Computed values

When Hᵢ-Fᵢ in monoclinic zirconium oxide (charge +1, spin 1/2, about C1 symmetry, nucleus: Zr with 7 O at 2.05 to 2.28 Å, 4.29 Å from the atom with the most spin) is calculated with HSE06, the quadrupole interaction constant eQV_zz/h for zirconium-91 is -27.7 MHz, the ηQ is 0.18, the net spin within the atom's Voronoi cell is 0.005 electrons, the s-orbital spin population in the atom's PAW sphere is 0.002 electrons, the site-projected net spin of p character (PAW sphere) is 0.001 electrons and the integrated d spin density inside the atomic PAW sphere is 0.002 electrons. When La on Hf's site in HfZrO4 (Pc) (polar orthorhombic phase, Hf and Zr in alternate (001) planes, charge 0, spin 1/2, about C1 symmetry, nucleus: Zr with 7 O at 2.03 to 2.27 Å, 2.27 Å from the atom with the most spin) is calculated with DD-PBE0 on HSE06 geometries (remark: a lower, rearranged state exists; the defect's images may have set the spin's place), the quadrupole interaction constant eQV_zz/h for zirconium-91 is -33.3 MHz and the net spin within the atom's Voronoi cell is -0.004 electrons.